When a NiSi contact on Si(111) is calculated with r²SCAN, the interface energy is 1.21 J/m².
We ran r2SCAN+rVV10 with HSE06 band edges on P-4m2 InGaSb2(100) [zincblende (110)] on P63/mmc BaAgSb(10-10) and found that its valence offset (film less substrate) is -0.408 eV and its conduction offset (film less substrate) is -0.650 eV.
When cubic KBr(100) on top of cubic ErAuSn(110), coincidence cell 3 is calculated with r2SCAN+rVV10 with HSE06 band edges (remark: 4f levels left out), the valence offset (film less substrate) is -4.08 eV and the conduction offset (film less substrate) is 1.41 eV.
We ran HSE06 with r2SCAN's spin-orbit shift on InSe on CdI2 and found that its calculated lower sheet's gap is 3.12 eV and its calculated upper sheet's gap is 2.39 eV.
We ran r2SCAN+rVV10 on monoclinic TiS3(001) on top of tetragonal SnO2(101), coincidence cell 3 and found that its work of separation is 0.416 J/m², its shortest distance across is 2.82 Å and its interface dipole is -0.629 eV.
We ran r2SCAN+rVV10 with HSE06 band edges on orthorhombic Zr2Se(110)/cubic AlAs(110) (remark: this method failed a lab check: a barrier's change between two metals on one substrate) and found that its electron barrier is 0.852 eV and its hole barrier is 1.13 eV.
We ran r2SCAN+rVV10 on R-3m RbTbS2(10-14) on Fm-3m Mg2Si(111) and found that its work of separation is 0.689 J/m², its shortest distance across is 2.53 Å and its interface dipole is -0.827 eV.
When monolayer LaOI stacked on monolayer In2Se3-oct is calculated with r2SCAN+rVV10 with HSE06 band edges (remark: this method failed a lab check: barrier for holes), the hole barrier from the lower sheet into the upper is 0.116 eV.
We ran r2SCAN+rVV10 on trigonal Mg3Nb6O11(11-20) on top of tetragonal Si3Ge(112) [diamond structure (110)] and found that its work of separation is 1.97 J/m², its shortest distance across is 1.71 Å and its interface dipole is -1.56 eV.
When orthorhombic BiInO3(110) on top of cubic BaSnO3(100) is calculated with r2SCAN+rVV10, the work of separation is 1.30 J/m², the shortest distance across is 2.00 Å and the interface dipole is 0.264 eV.
When rhombohedral MgAl2Se4(0001) on top of cubic BP(110) is calculated with r2SCAN+rVV10 with HSE06 band edges, the valence offset (film less substrate) is 0.532 eV and the conduction offset (film less substrate) is 0.540 eV.
We ran r2SCAN+rVV10 on P4/mmm TiAl(001) on P-3m1 PdTe2(0001) and found that its work of separation is 2.98 J/m², its shortest distance across is 2.68 Å and its contact potential is -0.198 eV.
We ran r2SCAN+rVV10 with HSE06 band edges on hexagonal MgTe(10-10) on top of tetragonal BaHI(001) and found that its valence offset (film less substrate) is 0.224 eV and its conduction offset (film less substrate) is -0.156 eV.
We ran a dielectric-dependent hybrid with spin–orbit coupling on the interface of Bi0.5La0.5ScO3 with PbTi0.25Zr0.75O3 grown on CaZrO3(001) (remark: this method failed a lab check: barrier for electrons) and found that its electron barrier from the first layer into the second is -0.893 eV.
When orthorhombic LaAsTe(101) on top of cubic InP(100) is calculated with r2SCAN+rVV10, the work of separation is 0.586 J/m², the shortest distance across is 2.89 Å and the interface dipole is -0.547 eV.
We ran r2SCAN+rVV10 on rhombohedral KYS2(10-14) on top of half-Heusler VFeSb(110) and found that its work of separation is 0.869 J/m², its shortest distance across is 2.40 Å and its interface dipole is -1.24 eV.
We ran r2SCAN+rVV10 on fcc Ag(100) on top of orthorhombic Rb2PtS2(011) and found that its shortest distance across is 2.80 Å and its interface dipole is 2.34 eV.
We ran r2SCAN+rVV10 on orthorhombic MoP2(111) on top of orthorhombic BaSiO3(001) (remark: this method failed a lab check: work of separation) and found that its work of separation is 0.745 J/m².
When cubic AlP(110) on top of orthorhombic ZrGeTe4(010), coincidence cell 2 is calculated with r2SCAN+rVV10, the work of separation is 0.190 J/m², the shortest distance across is 2.55 Å and the interface dipole is 0.156 eV.
When Ga4GeSb2Se (space group I-42m) is calculated with r2SCAN+rVV10, the shear modulus is 35 GPa and the Young's modulus is 87 GPa.
When cubic Si(100) on top of cubic ZnSe2(100) is calculated with r2SCAN+rVV10, the work of separation is 1.38 J/m², the shortest distance across is 2.19 Å and the interface dipole is -0.387 eV.
When RuAl(110) on ZrN(110) (rock salt structure) is calculated with r2SCAN+rVV10, the work of separation is 3.40 J/m², the work of adhesion (at most twice the metal's surface energy) is 3.40 J/m², the contact angle is 75.0 degrees and the spacing is 2.01 Å.
When rhombohedral As(0001) on top of monoclinic TaAs2(20-1) is calculated with r2SCAN+rVV10, the work of separation is 0.760 J/m², the shortest distance across is 2.64 Å and the contact potential is -0.639 eV.
When monolayer SnSe stacked on monolayer Bi2Te2Se is calculated with r2SCAN+rVV10 with HSE06 band edges (remark: unreliable, as it has next to no gap; this method failed a lab check: barrier for holes), the hole barrier from the lower sheet into the upper is -0.866 eV.
When the (001) surface of Zr4TiN5 (space group I4/m) is calculated with r²SCAN, the work function is 2.2 eV.
When Pnnm CuSe2(010) on P63/mmc MoS2(0001) is calculated with r2SCAN+rVV10 with HSE06 band edges (remark: this method failed a lab check: a barrier's change between two metals on one substrate), the electron barrier is 0.802 eV and the hole barrier is 0.644 eV.
We ran HSE on Zn2AsI (space group I-42d) and found that its calculated least direct gap is 2.30 eV and its calculated band gap with spin-orbit coupling is 2.10 eV.
When P21/m MoTe2(001) on R-3m RbNdO2(0001) is calculated with r2SCAN+rVV10 (remark: this method failed a lab check: work of separation), the work of separation is 0.415 J/m².
When tetragonal ZrSiS(001) on top of hexagonal BN(0001) is calculated with r2SCAN+rVV10, the shortest distance across is 3.41 Å and the interface dipole is 0.243 eV.
We ran r2SCAN+rVV10 on rock-salt HoS(100) on top of tetragonal Si3Ge(110) [diamond structure (100)] and found that its shortest distance across is 2.73 Å and its interface dipole is -2.49 eV.
We ran r2SCAN+rVV10 on tetragonal NbTe4(111) on top of hexagonal LaZn5(0001) and found that its work of separation is 1.51 J/m², its shortest distance across is 2.67 Å and its contact potential is 0.711 eV.
When a TiAl contact on InAs(110) is calculated with r²SCAN, the interface energy is 0.524 J/m².